{"compound": "O1 Os1 Sc3", "space_group": "Cmcm", "method": "r²SCAN", "imaginary part of the dielectric constant due to interband transitions at 3 eV": 13, "imaginary part of the dielectric constant due to interband transitions at 5 eV": 9.3}